{"compound": "TmMn2Ge2", "space_group": "I4/mmm", "system": "-3% biaxial strain in the (110) plane", "method": "SevenNet-0 (machine-learned potential)", "volume per atom [Å³/atom]": 16.1}